{"compound": "gaseous GaHF2", "system": "name: difluorohydridogallium", "method": "CCSD(T)//ωB97X-D3(BJ)", "vertical IP [eV]": 13.54}